DFT results

The (010) surface of Zn3SSeTe (space group Cm) (6.1 Å film) was studied in PET-MAD-S 1.6+D3(BJ) (machine-learned potential), where its surface energy equals 0.58 J/m². Within DFT-LDA, Zr5CN4(110) surface (space group #139) (6.9 Å thick layer) (remark: doubtful: it includes the strain energy of another functional's geometry) is found to have a surface energy of 1.86 J/m². CdHgAsI(11-20) surface (space group #160) (9.2 Å thick layer) was studied in DFT-LDA (remark: doubtful: it includes the strain energy of another functional's geometry), where its surface energy equals 0.24 J/m². Within DFT-LDA, alpha-cristobalite SiO2(001) surface (space group #92) (7.1 Å thick layer) is found to have a surface energy of 2.34 J/m². Experiment gives SiO2 (phase not stated) a mean surface energy of 0.307 J/m² (silica). Within GGA-PBE, TiIrO4(010) surface (space group #14) (4.8 Å thick layer) is found to have a surface energy of 1.27 J/m². WGeSi(100) surface (space group #107) (6.5 Å thick layer) was studied in GGA-PBE, where its surface energy equals 2.26 J/m². TaNbCN(11-20) surface (space group #160) (4.7 Å thick layer) was studied in GGA-PBE (remark: doubtful: it includes the strain energy of another functional's geometry), where its surface energy equals 2.89 J/m². Within GGA-PBE, WCrSi4(100) surface (space group #65) (8.9 Å thick layer) (remark: doubtful: it includes the strain energy of another functional's geometry) is found to have a surface energy of 2.12 J/m². Ta2O5(110) surface (space group #65) (11.1 Å thick layer) was studied in MACE-MPA-0 (machine-learned potential), where its surface energy equals 0.59 J/m². InAlGa2P4(010) surface (space group #8) (9.9 Å thick layer) was studied in GGA-PBE, where its surface energy equals 0.61 J/m². The (11-20) surface of hcp Ag (space group P63/mmc) (5.9 Å film) was studied in rev-vdW-DF2 (remark: doubtful: it includes the strain energy of another functional's geometry), where its surface energy equals 1.18 J/m². As measured, Ag (Fm-3m) has a mean surface energy of 1.14 J/m². Within GGA-PBEsol, CrB-type SrSi(001) surface (6.1 Å thick layer) (remark: doubtful: it includes the strain energy of another functional's geometry) is found to have a surface energy of 0.90 J/m². Within GGA-PBEsol, the (100) surface of RuO2 (space group P42/mnm) (4.5 Å film) is found to have a surface energy of 1.70 J/m². Within MACE-MPA-0 (machine-learned potential), rock-salt HfN(110) surface (14.5 Å thick layer) is found to have a surface energy of 2.38 J/m². Within MACE-MPA-0 (machine-learned potential), Cu2Sb-type MnAlGe(001) surface (space group #129) (17.5 Å thick layer) is found to have a surface energy of 1.36 J/m². Within GGA-PBE, NiAsSe(001) surface (space group #198) (8.8 Å thick layer) is found to have a surface energy of 0.44 J/m². The (11-20) surface of wurtzite CdTe (space group P63mc) (13.8 Å film) was studied in optB88-vdW, where its surface energy equals 0.29 J/m². Within r²SCAN, ordered Mg0.25Zn0.75O(010) surface (space group #8) (4.9 Å thick layer) is found to have a surface energy of 1.29 J/m². Within GGA-PBEsol, Cu3Au-type TiZn3(111) surface (4.5 Å thick layer) is found to have a surface energy of 1.45 J/m². Within GGA-PBE, InBi(11-20) surface (space group #194) (4.3 Å thick layer) is found to have a surface energy of 0.21 J/m². Within PET-MAD-S 1.6 (machine-learned potential), Ta3B4(010) surface (space group #71) (8.2 Å thick layer) is found to have a surface energy of 3.88 J/m². The (10-10) surface of Ti (space group P6/mmm) (5.1 Å film) was studied in PET-OMat-S (machine-learned potential), where its surface energy equals 1.90 J/m². Experimentally, Ti (P63/mmc) has a mean surface energy of 1.7 J/m². Within GGA-PBE, Al2NP(11-20) surface (space group #156) (3.5 Å thick layer) (remark: doubtful) is found to have a surface energy of 0.37 J/m². ZrPtSi2(010) surface (space group #26) (13.8 Å thick layer) was studied in revPBE (remark: doubtful: it includes the strain energy of another functional's geometry), where its surface energy equals 2.30 J/m².